Calculated properties

Crystal & Symmetry & Case & Theory & N(E) within ~0.4 eV of EF [states/eV per atom] \\
\hline
tetragonal In12MgSn3 & P4/mmm, No. 123 & point defect Sn_In× (site 4 of 5), cell size N_atoms = 32 & r²SCAN & 0.413 \\
monoclinic Ge2PdPt7Si6 & Pm, No. 6 & point defect V_Ge× (next to 6 Pt and 2 Si), cell size N_atoms = 32 & r2SCAN+SOC & 0.243 \\